Calculated properties

Compound; System; Method; Remark; Estimated final outward KE of ejected Cl following a recoil of 4.538 eV [eV]; Estimated final outward KE of ejected Cl following a recoil of 6.009 eV [eV]
clean GaAs(110) surface after addition of 1.5 Cl/nm²; recoil ejection of Cl from the surface, 1.35 nm² slab at 0 K, outermost Cl launched along the outward normal, 1 bond to substrate Ga; r2SCAN molecular dynamics; not checked against measurements; 0.12; 1.73